Calculations on the α-Al(111)/trigonal La$_2$O$_2$S(01$\bar{1}$1) interface with r2SCAN+rVV10 (remark: this method failed a lab check: work of separation) yield a work of separation of 0.893 J/m2. Calculations on Fm-3m DyH2(111) on Fm-3m SrF2(111) with r2SCAN+rVV10 (remark: this method failed a lab check: work of separation) yield a work of separation of 0.424 J/m2. With r2SCAN+rVV10, we obtain for the cubic Na$_2$S(111)/cubic Li$_2$Te(111) interface a work of separation of 0.731 J/m2, a shortest interatomic distance across the interface of 2.40 Å and a dipole potential step across the interface of -0.914 eV. Calculations on the hexagonal Ru(0001)/hexagonal Hf$_5$Si$_3$(0001) interface with r2SCAN+rVV10 yield a work of separation of 4.42 J/m2, a shortest interatomic distance across the interface of 2.38 Å and a contact potential difference (CPD) of 1.02 eV. Calculations on the rhombohedral Sb$_2$Te$_3$(0001)/trigonal Pd$_3$P$_2$S$_8$(0001) interface with r2SCAN+rVV10 yield a work of separation of 0.0922 J/m2, a shortest interatomic distance across the interface of 3.43 Å and a dipole potential step across the interface of -0.00647 eV. With r2SCAN+rVV10, we obtain for the rhombohedral CdCl$_2$(0001)/trigonal AgScSe$_2$(0001) interface, lattice match 2 a work of separation of 0.393 J/m2, a shortest interatomic distance across the interface of 2.93 Å and a dipole potential step across the interface of -0.0905 eV. With r2SCAN+rVV10, we obtain for the β-K$_2$SO$_4$(001)/cubic Si(110) interface a work of separation of 0.430 J/m2, a shortest interatomic distance across the interface of 1.81 Å and a dipole potential step across the interface of -3.29 eV. With r2SCAN+rVV10, we obtain for the orthorhombic TiGe$_2$(010)/palmierite-type Ba$_3$V$_2$O$_8$(0001) interface (remark: this method failed a lab check: work of separation) a work of separation of 0.311 J/m2.